Calculated properties

compound, case, method, remark, adsorption energy relative to that on the clean surface (positive = destabilized) [eV]
AlH(CH3) on the Al-terminated (110) surface of γ-TiAl bearing 17.5 F atoms per nm², surface cell area 1.37 nm², r2SCAN+rVV10//rev-vdW-DF2, the same calculation in rev-vdW-DF2 missed its lab check on clean surfaces; the surface itself rearranges; the layer rearranges into a lower form than its reference; the search may have missed a lower arrangement of the layer; may include a further rebuilding of the surface; the slab's lower magnetic state isn't used; it binds differently on the clean surface, 0.55
MoH2Cp2 adsorbed on Mo(110) precovered with 6.8 O per nm², surface cell area 1.75 nm², r2SCAN+rVV10//rev-vdW-DF2, "the same calculation in rev-vdW-DF2 missed its lab check on clean surfaces; an adsorbate's ring lies on the surface, and has nearly left its metal; an adsorbed state may be short-lived; it may split as it lands", 0.65
"CH3CHCH2(ads) on (Al,Rh)-terminated RhAl(110) with Al(CH3)(ads) already present at 5.9 nm⁻²", surface cell area 1.01 nm², rev-vdW-DF2, this method missed its lab check on clean surfaces; it binds differently on the clean surface, 0.83
adsorbed CH3CHI on chd-precovered (1.9 nm⁻²) Ru(0001), "1.59 nm² cell, chd: 1,3-cyclohexadiene", optB88-vdW//rev-vdW-DF2, the same calculation in rev-vdW-DF2 missed its lab check on clean surfaces; an adsorbed state may be short-lived; the clean surface's cell may differ in width, -0.05